Calculated properties

Measurements on Ba2ZnWO6 (Fm-3m) find a static permittivity of 28.1 (ceramic, at 8 GHz, sintered at 1340 C). Within GGA-PBE, cubic double perovskite barium zinc tungstate is found to have a static permittivity of 42.1.